Simulation summary

DD-r²SCANH predicts that Sc4In3AlN8 (R3m) has a theoretical widest DOS gap near the Fermi level EF of 2.226 eV and a theoretical electronic gap between occupied and empty levels of 2.226 eV. r2SCAN predicts that As substituting for Se (next to 3 Al) in a sheet of InAlSe3 (4.76% As) (remark: doubtful: the moment doesn't fit the electron count, so bands are partly filled on this k-mesh) has a theoretical widest DOS gap near the Fermi level EF of 1.903 eV and a theoretical electronic gap between occupied and empty levels of 0.000 eV.